Calculated properties

formula & space group & theory & result \\
\hline
GaAu$_4$Ba$_2$Si$_3$ & #115 & r²SCAN & average Bader volume per Ba atom 24.1 Å^3; average Bader volume per Au atom 24.8 Å^3; average Bader volume per Ga atom 16.3 Å^3; average Bader volume per Si atom 17.4 Å^3 \\
PbVO3Cl & Pnma & r²SCAN+rVV10 & shortest V–O bond length 1.61 Å; shortest Pb–O bond length 2.53 Å; shortest Pb–Cl bond length 2.82 Å \\
PdPt3Ge4 & Pm & r²SCAN & intraband plasma frequency 4.47 eV; root-mean-square Fermi velocity 7.04 ×10⁵ m/s; λ × ρ$_0$ 18.3 ×10⁻¹⁶ Ω m²; lowest free-carrier plasma energy 4.01 eV; ħω_p (max) 4.85 eV; best-axis ρλ 16.3 ×10⁻¹⁶ Ω m² \\
SnCaSr$_2$H$_2$ & #63 & HSE & calculated E$_g$ (direct) 0.71 eV; calculated E$_g$ (with SOC) 0.67 eV; calculated lowest direct bandgap including spin-orbit interaction 0.67 eV \\